Calculated properties

Compound	Case	Functional	Remark	Result
gaseous YI	name: yttrium monoiodide	CCSD(T)//ωB97X-D3(BJ)	not checked against measurements; probably a little low, as the bonds to iodine come out too short	vertical electron affinity 0.60 eV; anion vertical detachment energy 0.80 eV
gaseous WCp(CO)(NO)	name: carbonyl(cyclopentadienyl)(nitrosyl)tungsten	r2SCAN-D4//ωB97X-D3(BJ)	not checked against measurements; a ground state's spin is unsure	vertical electron affinity 1.41 eV; adiabatic electron affinity 1.62 eV
gaseous NHCl	name: chlorohydridonitrogen	CCSD(T)//ωB97X-D3(BJ)	not checked against measurements	vertical electron affinity 1.04 eV; adiabatic electron affinity 1.25 eV; anion vertical detachment energy 1.38 eV
gaseous MoMeCl	name: chloro(methyl)molybdenum	B2GP-PLYP-D3(BJ)//ωB97X-D3(BJ)	not checked against measurements; spin-contaminated	vertical electron affinity 0.70 eV
gaseous Si(SiCl3)Cl	name: chloro(trichlorosilyl)silicon	CCSD(T)//ωB97X-D3(BJ)	not checked against measurements	vertical electron affinity 1.93 eV; adiabatic electron affinity 2.32 eV; anion vertical detachment energy 2.62 eV
gaseous WI5	name: tungsten pentaiodide	PBE0-D3(BJ)//ωB97X-D3(BJ)	not checked against measurements; probably a little low, as the bonds to iodine come out too short	vertical electron affinity 3.08 eV; anion vertical detachment energy 3.41 eV
gaseous HfCp	name: (cyclopentadienyl)hafnium	ωB97M-V//ωB97X-D3(BJ)	not checked against measurements	vertical electron affinity 0.13 eV
gaseous LuCl	name: lutetium monochloride	ωB97M-V//ωB97X-D3(BJ)	not checked against measurements; includes a large, rough spin-orbit shift	vertical electron affinity 0.16 eV
gaseous SiHF	name: fluorosilylene	PBE0-D3(BJ)//ωB97X-D3(BJ)	not checked against measurements	vertical electron affinity 0.78 eV; anion vertical detachment energy 0.95 eV
gaseous CFI	name: fluoroiodomethylene	r2SCAN-D4//ωB97X-D3(BJ)	not checked against measurements	vertical electron affinity 1.25 eV; adiabatic electron affinity 1.76 eV; anion vertical detachment energy 2.13 eV
gaseous GaF3	name: gallium trifluoride	ωB97M-V//ωB97X-D3(BJ)	not checked against measurements	vertical electron affinity 0.63 eV; adiabatic electron affinity 1.86 eV; anion vertical detachment energy 3.20 eV
gaseous WFCl3	name: trichlorofluorotungsten	B2GP-PLYP-D3(BJ)//ωB97X-D3(BJ)	not checked against measurements; spin-contaminated	vertical electron affinity 1.32 eV
gaseous VI4	name: vanadium tetraiodide	r2SCAN-D4//ωB97X-D3(BJ)	not checked against measurements; probably a little low, as the bonds to iodine come out too short	vertical electron affinity 3.26 eV; anion vertical detachment energy 3.70 eV
gaseous ICN	name: cyanogen iodide	r2SCAN-D4//ωB97X-D3(BJ)	not checked against measurements	vertical electron affinity 0.26 eV; adiabatic electron affinity 1.73 eV; anion vertical detachment energy 3.39 eV
gaseous WO2I	name: iododioxotungsten	B2GP-PLYP-D3(BJ)//ωB97X-D3(BJ)	not checked against measurements; probably a little low, as the bonds to iodine come out too short	vertical electron affinity 2.27 eV; anion vertical detachment energy 2.46 eV
gaseous MoF3Cl3	name: trichlorotrifluoromolybdenum	CCSD(T)//ωB97X-D3(BJ)	not checked against measurements; a large triples correction	vertical electron affinity 4.43 eV; adiabatic electron affinity 4.77 eV; anion vertical detachment energy 4.90 eV
gaseous CrOBr3	name: tribromooxochromium	B2GP-PLYP-D3(BJ)//ωB97X-D3(BJ)	not checked against measurements; spin-contaminated	vertical electron affinity 4.30 eV; adiabatic electron affinity 4.74 eV
gaseous TiClI	name: chloroiodotitanium	B2GP-PLYP-D3(BJ)//ωB97X-D3(BJ)	not checked against measurements; probably a little low, as the bonds to iodine come out too short	vertical electron affinity 1.20 eV
gaseous InBrI	name: bromoiodoindium	r2SCAN-D4//ωB97X-D3(BJ)	not checked against measurements; probably a little low, as the bonds to iodine come out too short	vertical electron affinity 2.53 eV; anion vertical detachment energy 3.39 eV
gaseous MoCl(NCMe)	name: (acetonitrile)chloromolybdenum	B2GP-PLYP-D3(BJ)//ωB97X-D3(BJ)	not checked against measurements; a ground state's spin is unsure; spin-contaminated; an electronic state is unsure	vertical electron affinity 0.23 eV
gaseous FeH(CO)2	name: dicarbonylhydridoiron	ωB97M-V//ωB97X-D3(BJ)	not checked against measurements; a ground state's spin is unsure; spin-contaminated	vertical electron affinity 1.04 eV
gaseous RhO2	name: rhodium dioxide	ωB97M-V//ωB97X-D3(BJ)	not checked against measurements	vertical electron affinity 2.65 eV; adiabatic electron affinity 2.73 eV
gaseous Zr(SH)	name: (sulfanyl)zirconium	B2GP-PLYP-D3(BJ)//ωB97X-D3(BJ)	not checked against measurements; a ground state's spin is unsure; spin-contaminated; the neutral has a lower form	vertical electron affinity 0.99 eV
gaseous Ni(acac)2	name: bis(acetylacetonato)nickel	PBE0-D3(BJ)//ωB97X-D3(BJ)	not checked against measurements; the double hybrid and the other functionals disagree; a ground state's spin is unsure	vertical electron affinity 0.50 eV; adiabatic electron affinity 0.91 eV